Simulation summary

Formula	Space group	Functional	Result
tetragonal Al4Pt3La2Ge	P-4m2	DFT (r2SCAN)	heat of formation -1.06 eV/atom
Ag4CuCl7	Cm	r2SCAN+U+rVV10	closest Cu–Cl contact distance 2.27 angstrom; closest Ag–Cl contact distance 2.48 angstrom
orthorhombic C15H15ClCuN3	Cmc2_1	r2SCAN + SOC	energy separation of the spin-split valence bands 10 meV; magnitude of the conduction-band spin splitting 0.00 meV
orthorhombic AgCeKS3	Cmcm	r2SCAN+rVV10	VB1–VB2 splitting 0.00 eV